{"compound": "monoclinic K2TlIn9Ga6O24", "space_group": "No. 12", "method": "r2SCAN, with faces that a learned potential relaxed and DFT didn't", "formation energy of a 5 nm nanoparticle from MLIP-relaxed slabs (no DFT relaxation) [eV atom⁻¹]": -1.794}
{"compound": "orthorhombic cesium niobium oxide CsNb3O7", "space_group": "No. 62", "method": "r2SCAN, with faces that a learned potential relaxed and DFT didn't", "formation energy of a 5 nm nanoparticle from MLIP-relaxed slabs (no DFT relaxation) [eV atom⁻¹]": -2.624}